First-principles data

r2SCAN gives SSeW (P-3m1) a mean electron effective mass of 0.50 electron masses.